Simulation summary

Crystal	Symmetry	measured	Method	Result
CdCu₂GeS₂Se₂	Fmm2	-	r2SCAN	hull distance 16 meV atom⁻¹; cohesive energy 3.43 eV atom⁻¹; mass density 5.19 g/cm^3
Y2Zr8O19	P-4m2	-	r2SCAN	hull distance 103 meV atom⁻¹; cohesive energy 7.40 eV atom⁻¹; mass density 5.89 g/cm^3
As₄SiTe₇	P-3m1	-	r²SCAN+rVV10	hull distance 73 meV atom⁻¹; cohesive energy 2.84 eV atom⁻¹; mass density 6.17 g/cm^3; energy of formation including the spin-orbit interaction 0.048 eV atom⁻¹
CuIrO₆Sr₃	C2/c	-	r2SCAN	hull distance 0.0 meV atom⁻¹; cohesive energy 5.16 eV atom⁻¹; mass density 6.73 g/cm^3; energy of formation including the spin-orbit interaction -2.130 eV atom⁻¹
O₇Ti₂Y₂	C2/m	O7Ti2Y2 (pyrochlore, Fd-3m): density 5.03 g/cm³ (directly measured density)	r2SCAN	hull distance 43 meV atom⁻¹; cohesive energy 7.02 eV atom⁻¹; mass density 3.95 g/cm^3
CaO₂	C2/c	CaO2 (I4/mmm): density 3.23 g/cm³	r2SCAN	hull distance 0.0 meV atom⁻¹; cohesive energy 4.75 eV atom⁻¹; mass density 3.24 g/cm^3
CaCuFS	P4/nmm	-	r2SCAN	hull distance 3 meV atom⁻¹; cohesive energy 4.74 eV atom⁻¹; mass density 4.28 g/cm^3
AuF₆Li	R-3	-	r2SCAN	hull distance 0.0 meV atom⁻¹; cohesive energy 2.92 eV atom⁻¹; mass density 5.45 g/cm^3; energy of formation including the spin-orbit interaction -1.671 eV atom⁻¹
CuGaSe₄Si	I-4	CuGaSe4Si (tetragonal): density 4.74 g/cm³	r2SCAN	hull distance 8 meV atom⁻¹; cohesive energy 3.62 eV atom⁻¹; mass density 4.86 g/cm^3
matlockite (ClFPb)	-	density 7.05 g/cm³ (matlockite), formation enthalpy -534 kJ/mol (tetragonal)	r2SCAN	hull distance 0.0 meV atom⁻¹; cohesive energy 3.70 eV atom⁻¹; mass density 7.09 g/cm^3; energy of formation including the spin-orbit interaction -1.913 eV atom⁻¹
CsLuO₈W₂	P2/c	-	r2SCAN	hull distance 0.0 meV atom⁻¹; cohesive energy 6.38 eV atom⁻¹; mass density 7.45 g/cm^3; energy of formation including the spin-orbit interaction -2.729 eV atom⁻¹
CdFe₂O₄ spinel ferrite	-	density 5.76 g/cm³ (spinel, X-ray density)	r²SCAN+U	hull distance 15 meV atom⁻¹; mass density 5.75 g/cm^3